Calculated properties

When WSi$_{2}$C$_{3}$ in Imm2, #44 is calculated with optB88-vdW, the DOS within ~0.2 eV of E$_{F}$ is 0.426 states/eV per atom.
When Co6PdNi in P3m1 is calculated with hybrid DFT (HSE06), the theoretical electronic band gap is 0.00 eV.
When a neutral O vacancy in Sc5O2 in P-1 (28-atom cell) is calculated with HISS, the DOS within ~0.4 eV of E$_{F}$ is 0.694 states/eV per atom.
When a neutral Fe-on-Ga antisite in FeCoNiGa in I-4m2 (32-atom cell, from the pure elements) is calculated with PET-OMat-S (machine-learned potential), the ΔE$_{f}$ is 0.85 eV.
We ran DFT-PBEsol on the Mg-Au-Sn compound Mg$_{8}$Au$_{3}$Sn$_{2}$ in Cmmm, #65 and found that its volume is 22.1 Å³/atom.
When Cd4ZnS5 in R3m is calculated with DFT (r2SCAN), the effective mass of electrons is 0.16 m₀.
When the (110) surface plane of Zr-Nb-Pd compound Zr$_{4}$NbPd$_{3}$ in P4/mmm, #123 (9.6 Å slab) is calculated with DFT-PBEsol, the electron work function is 3.93 eV.
We ran DFT-PBEsol on Hg$_{2}$Zn$_{3}$CdS$_{2}$Se$_{4}$ in P1, #1 (remark: doubtful: it relaxed to a cell whose proportions differ from the given one's by over 8%) and found that its effective mass of electrons is 0.04 m₀.
We ran DFT (r2SCAN) on the Mg-Y-Rh compound MgY$_{3}$Rh$_{8}$ in Cm, #8 and found that its DOS within ~0.4 eV of E$_{F}$ is 0.740 states/eV per atom.
We ran HSEsol on a sheet of PtTeSe$_{4}$ in P$\bar{1}$, #2 (2-layer stack) and found that its theoretical direct band gap is 0.951 eV.
When a sheet of ordered Hf$_{0.6}$Zr$_{0.4}$SSe in Cm, #8 (number of layers: 1) is calculated with r²SCAN+D3(BJ), the average nearest-neighbour interatomic distance is 2.581 angstrom, the geometric thickness (center to center of the outermost atoms) is 3.282 angstrom, the cell length a is 3.710 angstrom and the unit cell dimension b is 32.07 angstrom.
When a neutral Zr vacancy (site 1 of 3) in Zr5TaZn4 in P4/mmm (40-atom cell, from the pure elements) is calculated with PET-OMat-S (machine-learned potential), the ΔE$_{f}$ is 1.82 eV.
When yttrium aluminum silicide (YAlSi$_{2}$) in P$\bar{3}$m1, #164 is calculated with MACE-MPA-0 (machine-learned potential), the heat of formation is -0.46 eV per atom.
When a neutral Co vacancy (next to 7 Si) in Ru3Co5Si8 in R3 (32-atom cell) is calculated with r²SCAN+rVV10, the DOS within ~0.4 eV of E$_{F}$ is 0.276 states/eV per atom, the spin polarisation in the vicinity of the Fermi level is -24.51 %, the net μ$_{spin}$ per cell is 6.796 μ_B and the max. atomic spin moment m$_{s}$ is 0.968 μ_B.
When Mn substituting for Cu in triclinic CuWO4 in P-1 (1 in 4) is calculated with DFT-PBEsol (remark: not the ground state), the DOS within ~0.4 eV of E$_{F}$ is 0.224 states/eV per atom, the spin polarisation in the vicinity of the Fermi level is -52.07 %, the net μ$_{spin}$ per cell is 6 μ_B and the max. atomic spin moment m$_{s}$ is 3.257 μ_B.
When the (11$\bar{2}$0) surface plane of ordered In$_{0.8}$Ga$_{0.2}$As$_{0.6}$Sb$_{0.4}$ in R3m, #160 (4.4 Å slab) is calculated with DFT (r2SCAN), the γ$_{surf}$ is 0.37 J m-2.
When Ca substituting for Y (13-fold site) in MgY2 in P4/mmm (1 in 16) is calculated with PET-OMat-S (machine-learned potential), the substitution energy E$_{sub}$ is 0.25 eV.
When the Ba-Sr-Ca-Pt compound BaSrCa$_{2}$Pt in P4/mmm, #123 is calculated with DFT-PBEsol, the DOS within ~0.4 eV of E$_{F}$ is 0.820 states/eV per atom.
We ran PBEsol+D3 on the Ag-Sn compound Ag$_{4}$Sn in I4/m, #87 and found that its DOS within ~0.4 eV of E$_{F}$ is 0.282 states/eV per atom.
When substitutional B on the Si site in wurtzite-stannite MgCu$_{2}$SiSe$_{4}$ (1 out of 4) is calculated with rMS-RPBEl (remark: doubtful: it includes the strain energy of another functional's geometry), the substitution energy E$_{sub}$ is 1.14 eV.
When the (110) surface plane of yttrium scandium selenide (Y$_{4}$ScSe$_{4}$) in I4/m, #87 (18.5 Å slab) is calculated with DFT (r2SCAN), the DOS within ~0.2 eV of E$_{F}$ is 0.760 states/eV per atom.
We ran rVV10 on a sheet of CuAs2Se in P3m1 (2 layers) (remark: doubtful) and found that its electron work function is 4.54 eV.
We ran MACE-MPA-0 (machine-learned potential) on a neutral Hf antisite on the Ti site (site 3 of 3) in ordered Hf$_{0.25}$Ti$_{0.75}$O$_{2}$ in Cm, #8 (36-site supercell, all Δμ = 0 relative to the elemental phases) and found that its ΔE$_{f}$ is -1.49 eV.
When Tl substituting for Pb (site 1 of 4) in Pb4Sn2S3Se3 in Cm (12.5% Tl) is calculated with r²SCAN+SOC, the theoretical energy of the lowest unoccupied state relative to the highest occupied state is 0.000 eV.
We ran DFT (r2SCAN) on the (101) surface plane of lanthanum nickel aluminum germanide (La$_{2}$NiAl$_{4}$Ge$_{2}$) in I4/mmm, #139 (12.4 Å slab) and found that its electron work function is 3.42 eV.
We ran DFT-PBEsol on the (111) surface plane of V-Rh compound VRh$_{3}$ in Pm$\bar{3}$m, #221 (4.3 Å slab) and found that its DOS within ~0.2 eV of E$_{F}$ is 1.392 states/eV per atom.
When the (001) surface plane of CdAs$_{2}$ (cadmium diarsenide) in P2$_{1}$/c, #14 (4.1 Å slab) is calculated with DFT-PBEsol, the electron affinity is 4.51 eV.
When a neutral Ti antisite on the Mn site in Ti-Mn-Rh compound Ti$_{3}$MnRh$_{2}$ in P4/mmm, #123 (calculated in a cell of 24 atoms) is calculated with hybrid DFT (HSE06), the DOS within ~0.4 eV of E$_{F}$ is 0.558 states/eV per atom.
When the (110) surface plane of ordered LaIn$_{0.5}$Ga$_{0.5}$ in Fm$\bar{3}$m, #225 (16.2 Å slab) is calculated with hybrid DFT (HSE06) (remark: doubtful: it includes the strain energy of another functional's geometry), the γ$_{surf}$ is 0.86 J m-2.
When substitutional P on the Ti site in cubic titanium disulphide in Fd$\bar{3}$m, #227 (1 out of 16) is calculated with hybrid DFT (HSE06), the theoretical widest band gap in the vicinity of the Fermi level is 0.231 eV and the theoretical energy of the lowest unoccupied state relative to the highest occupied state is 0.000 eV. As measured, undoped TiS2 (CdI2 type, P-3m1) has a band gap of 0.3 eV (single crystal).
We ran AM05 on substitutional Pb on the In site in ordered In$_{0.5}$Al$_{0.5}$Sb in R3m, #160 (biaxially strained by -1% in the (0001) plane ({111} in cubic notation), substituted fraction 1/7) (remark: doubtful: it includes the strain energy of another functional's geometry) and found that its substitution energy E$_{sub}$ is 0.81 eV.
We ran DFT (r2SCAN) on the (100) surface plane of titanium nitride (Ti$_{4}$N$_{5}$) in I4/m, #87 (9.9 Å slab) and found that its average nearest-neighbour interatomic distance is 1.939 angstrom, its separation of the film's two opposite outermost atomic planes is 9.361 angstrom and its min. internuclear distance is 1.823 angstrom.